Simulation summary

[BEEF-vdW] barium ruthenium zinc phosphide BaRuZnP (P4/nmm), (100)-oriented surface, slab thickness = 5.9 Å: work function = 3.4 eV
[DFT-PBEsol] IrCoZn6 (Pmm2), neutral Zn vacancy (site 1 of 4), 32-atom cell: density of states within about 0.4 eV of the Fermi level = 0.439 states/eV per atom
[r2SCAN+rVV10+SOC] barium thallium sulfide BaTl₂S₂ (R3̄m): volume = 31 Å³/atom
[MS0] LuB₂C (Pbam), neutral Lu vacancy (V_Lu), 32-atom supercell, referenced to the pure elements (remark: doubtful: it includes the strain energy of another functional's geometry): formation energy = 3.6 eV
[DFT-r2SCAN] MgNiP₂O₇ (C2), neutral O vacancy (V_O) (site 3 of 4), 33-atom supercell, referenced to the pure elements: formation energy = 4.6 eV
[DFT-r2SCAN] Co2Pt3Ni4 (C2/m): formation energy = -0.1 eV/atom
[rev-vdW-DF2] ordered Sn₀.₅Ge₀.₅ (P1̄): density of states within about 0.4 eV of the Fermi level = 0.078 states/eV per atom
[r2SCAN+D4] CdZn₂SSe₂(100) slab (I4̄m2), slab thickness = 8.0 Å: electron affinity = 3.8 eV
[DFT-PBEsol] NbFeIr2 (P4/mmm), neutral Fe-on-Ir antisite, 32-atom cell (remark: doubtful): density of states within about 0.4 eV of the Fermi level = 0.798 states/eV per atom, spin polarisation near the Fermi level = -26.38 %, net spin moment of the cell = 8.104 μB, largest spin moment on one atom = 1.418 μB
[DFT-r2SCAN] V-Pd-Cu compound VPd₂Cu (P4/mmm), (110)-oriented surface, slab thickness = 3.8 Å: mean distance to the nearest neighbour = 2.585 Å, distance between the film's outermost nuclei = 1.962 Å, shortest distance between two atoms = 2.535 Å
[DFT-HSE06] Zn₆S₅Se (C2): theoretical band gap = 3.1 eV
[DFT-HSE06] La2Nb25C27 (I4/mmm), middle pair: density of states within about 0.4 eV of the Fermi level = 0.302 states/eV per atom
[DFT-r2SCAN] Y2CSe (R-3m): shear modulus (Hill average) = 73.07 GPa, Young's modulus (Hill average) = 177.2 GPa, elastic constant C11 = 199.3 GPa, elastic constant C12 = 56.47 GPa, elastic constant C13 = 53.55 GPa, elastic constant C33 = 199.6 GPa
[DFT-PBEsol] NbTe₄ (niobium tetratelluride) (C2/c), Cd substituting for Nb (Cd_Nb), 1-in-6 replacement: lattice constant a = 9.158 Å, lattice constant b = 9.165 Å, lattice constant c = 6.955 Å, mean distance from the doped site to its 8 nearest neighbours = 3.052 Å, change in volume per atom = 1.795 %
[DFT-PBEsol] indium gallium aluminum antimonide In₃Ga₂AlSb₆ (P4̄m2), B substituting for Ga (B_Ga), 1-in-4 replacement: substitution energy = 1.9 eV
[DFT-r2SCAN] titanium silicide Ti₃Si (Pm3̄n), neutral Ti vacancy (V_Ti), 32 atoms/cell: density of states within about 0.4 eV of the Fermi level = 1.265 states/eV per atom
[LAK] Mg₃SeTe₂(010) slab (Cc), slab thickness = 20.0 Å: electron affinity = 2.9 eV
[DFT-PBEsol] half-Heusler TiRhSb(110) slab (F4̄3m), slab thickness = 4.3 Å: ionization potential = 4.3 eV
[N12] barium strontium manganese oxide BaSrMn₂O₅ (P4/mmm) (remark: not the ground state): density of states within about 0.4 eV of the Fermi level = 0.344 states/eV per atom, spin polarisation near the Fermi level = 6.83 %, largest spin moment on one atom = 3.334 μB
[DFT-PBEsol] Ti₂Cr₂CN₃(112̄0) slab (R3̄m), slab thickness = 4.4 Å: density of states within about 0.2 eV of the Fermi level = 0.617 states/eV per atom, spin polarisation near the Fermi level = -6.40 %, largest spin moment on one atom = 0.743 μB
[DFT-PBEsol] ordered MgIn₀.₅Ga₀.₅ (F222): volume = 21 Å³/atom
[SOGGA] HfSnS₂Te₂ (P2/m): density of states within about 0.2 eV of the Fermi level = 0.185 states/eV per atom
[DFT-r2SCAN] niobium palladium silicide NbPdSi (Pnma), Li substituting for Si (Li_Si), with 12.5% lithium: lattice constant a = 6.475 Å, lattice constant b = 3.730 Å, lattice constant c = 7.444 Å, mean distance from the doped site to its 9 nearest neighbours = 2.595 Å, change in volume per atom = -0.517 %
[PBEsol+DMFT] Na3CrSiCO7 (P21/m): largest lasting moment of a d shell in the paramagnet = 2.945 μB, largest instantaneous moment of a d shell = 3.074 μB